Within the study of a defect (r²SCAN, against HSE06's band edges, with one trapped carrier's self-interaction removed), a Si-on-vanadium substitution (Si_V) in orthorhombic VRhO4 (Cmcm, orthorhombic) is found to have an E_peak of the acceptor emission of 1.49 eV and a classical barrier for nonradiative carrier capture of 3.39 eV.